DFT results

Co2FeMnNi4 (C2/m), -1.2% [001] uniaxial strain by MEAM (force field) -> volume 11 Å³ per atom